Computed values

gaseous InMe(vinyl), name: methyl(vinyl)indium | binary-encounter-Bethe (BEB) theory on G0W0 levels//ωB97X-D3(BJ) (remark: not checked against measurements) | total electron-impact ionization cross section at 8 eV: 0.159 Å² | total electron-impact ionization cross section at 10 eV: 0.616 Å² | total electron-impact ionization cross section at 12 eV: 1.50 Å² | total electron-impact ionization cross section at 15 eV: 3.12 Å² | total electron-impact ionization cross section at 20 eV: 6.02 Å² | total electron-impact ionization cross section at 30 eV: 9.97 Å²
gaseous Ti(OMe)3, name: trimethoxotitanium | binary-encounter-Bethe (BEB) theory on G0W0 levels//ωB97X-D3(BJ) (remark: not checked against measurements) | total electron-impact ionization cross section at 8 eV: 0.0602 Å² | total electron-impact ionization cross section at 10 eV: 0.206 Å² | total electron-impact ionization cross section at 12 eV: 1.05 Å² | total electron-impact ionization cross section at 15 eV: 2.70 Å² | total electron-impact ionization cross section at 20 eV: 6.67 Å² | total electron-impact ionization cross section at 30 eV: 12.4 Å²
gaseous Cu(OH)(iPr-amd), name: (N,N'-diisopropylacetamidinato)(hydroxo)copper | binary-encounter-Bethe (BEB) theory on Hartree-Fock orbitals with an ωB97M-V threshold (remark: not checked against measurements) | total electron-impact ionization cross section at 8 eV: 0.0875 Å² | total electron-impact ionization cross section at 10 eV: 0.484 Å² | total electron-impact ionization cross section at 12 eV: 0.931 Å² | total electron-impact ionization cross section at 15 eV: 2.81 Å² | total electron-impact ionization cross section at 20 eV: 8.24 Å² | total electron-impact ionization cross section at 30 eV: 16.9 Å²
gaseous MoCp(allyl), name: (allyl)(cyclopentadienyl)molybdenum | binary-encounter-Bethe (BEB) theory on G0W0 levels//ωB97X-D3(BJ) (remark: not checked against measurements; a ground state's spin is unsure) | total electron-impact ionization cross section at 8 eV: 0.617 Å² | total electron-impact ionization cross section at 10 eV: 2.10 Å² | total electron-impact ionization cross section at 12 eV: 4.14 Å² | total electron-impact ionization cross section at 15 eV: 7.61 Å² | total electron-impact ionization cross section at 20 eV: 13.5 Å² | total electron-impact ionization cross section at 30 eV: 21.6 Å²